Simulation summary

DFT (PBEsol) gives CuCo8Hf3 (space group R3m, no. 160) an electronic DOS in a window of about ±0.4 eV centered on the Fermi energy of 1.263 states/eV per atom, a spin polarisation of the electronic states near the Fermi level of -32.62 % and a largest atomic spin magnetic moment of 0.849 μB.